| Formula | Functional | Remark | log10 of the rate constant of the forward reaction in s⁻¹ at 200 °C | log10 of the rate constant of the forward reaction in s⁻¹ at 300 °C | log10 of the rate constant of the forward reaction in s⁻¹ at 400 °C | lg(k_rev/s⁻¹) at 300 °C, site-normalised, unit coverages |
|---|---|---|---|---|---|---|
| surface reaction CH2C(C)C(C)CHO_ads → CH2C(C)C(C)CO_ads + H_ads on single-crystal Ru(0001) | harmonic transition-state theory on r²SCAN+rVV10//rev-vdW-DF2 | the same calculation in rev-vdW-DF2 missed its lab check on barriers | 6.0 | 7.4 | 8.4 | 7.0 |